Sb_Sn in Sn2BeMgP4 [I-4] (on the 2b lattice site at 0, 0, 0.5) was studied in r2SCAN with HSE06 band edges, where its donor level (+1/0) above Ev equals 1.51 eV and its donor level (+1/0) below Ec equals 0.37 eV.

NaZn2(SO3)2(OH)·H2O [P-1] was studied in r2SCAN+rVV10, where its formation energy per atom equals -1.45 eV atom⁻¹.

Ge migration by the vacancy mechanism in diamond-cubic Ge [Fd-3m] (path: the easiest) was studied in r2SCAN on a learned potential's paths, where its migration energy barrier equals 0.16 eV.

Within r2SCAN, the GaLiCl4(100) surface [P2_1/c] (Cl termination above GaCl) is found to have a displacement of surface chlorine atoms away from the middle of the slab of -0.03 Å.